Within r2SCAN, BaMnO₆PbRe (#44) is found to have a formation energy from the elements of -2.05 eV per atom.

the yttrium hafnium nitride Y₂Hf₃N₆ (#12) (temperature: 300, mass of: Y, mass: 178.5) was studied in Boltzmann equation in the hybrid HSE06, with Y's mass set to 178.5, where its orientationally averaged κph at T = 300 K from the BTE with HSE06 force constants and an artificial mass for one element equals 3.97 W/m-K, its maximum directional κ_lat at T = 300 K from the phonon BTE with HSE06 force constants and an artificial mass for one element equals 4.88 W/m-K, its lowest directional κL at 300 K from the HSE06 phonon Boltzmann transport equation with one element's mass modified equals 3.50 W/m-K, its κL,max/κL,min at 300 K (HSE06 phonon BTE, mass of one element altered) equals 1.40, its average isotopically pure lattice thermal conductivity at 300 K (BTE, HSE06, atomic mass of one element changed) equals 3.97 W/m-K and its average phonon linewidth-to-frequency ratio at 300 K from the HSE06 Boltzmann transport equation with the mass of one element altered equals 2.94 %.